DFT results

Q: What does HSE06 give for neutral Sb on the As site (site 1 of 4) in tetragonal Ga8As5Sb3 (space group P-4, #81) (32-atom simulation cell)?
A: The theoretical largest energy gap near the Fermi level is 0.946 eV and the theoretical ε(lowest unoccupied) − ε(highest occupied) is 0.946 eV.

Task: estimate the PBEsol result for trigonal CaYCu2Ge2 (space group P-3m1, #164).
Answer: density of electronic states g(E) within roughly 0.2 eV on either side of the Fermi level 0.554 states/eV per atom, Voigt–Reuss–Hill shear modulus 41.13 GPa, polycrystalline Young's modulus (Hill) 103.8 GPa, elastic tensor component C11 168.1 GPa, elastic tensor component C12 43.96 GPa and elastic tensor component C13 59.30 GPa

Task: estimate the r2SCAN result for the (11-20) surface of PbCdSnS3 (space group P3m1) (8.1 Å film).
Answer: E_vac − E_VBM 4.87 eV

Task: estimate the N12-SX result for rhombohedral barium bismuthate.
Answer: theoretical band gap 1.01 eV

Q: What does LDA give for cubic Sr2TaNbO6 (space group Fm-3m, #225)?
A: The volume is 12.9 Å³ per atom.

Task: estimate the r2SCAN result for monoclinic Mn2Zn5 (001) (space group C2/c, #15) (10.2 Å thick film) (remark: not the ground state).
Answer: surface energy σ 1.40 J/m²

Q: What does PBEsol give for tetragonal Cs2AsF5 (100) (space group I4mm, #107) (6.6 Å thick film)?
A: The theoretical band gap is 4.64 eV.

Q: What does r2SCAN give for ZrPtSi2 (space group Cmcm)?
A: The volume is 16.4 Å³ per atom.

Q: What does PBEsol give for the (100) surface of Ba2CdSb2 (space group Cmc21) (9.7 Å film)?
A: The theoretical band gap is 0.68 eV.

Q: What does PBEsol give for a neutral Mo monovacancy in tetragonal HfZrMoRh (space group P4mm, #99) (32-atom cell, μi = μi(pure element))?
A: The E_f is 1.94 eV.

Task: estimate the PBEsol result for hexagonal NbRu3 (space group P6_3/mmc, #194).
Answer: theoretical band gap 0.00 eV
When NbRu3 (phase not stated) is measured, the band gap is 0 eV (a metal, no gap).

Q: What does PBEsol give for a neutral In interstitial in In2GaTe3 (space group P-3m1) (24-atom cell, from the pure elements) (remark: doubtful)?
A: The E_f is 1.46 eV.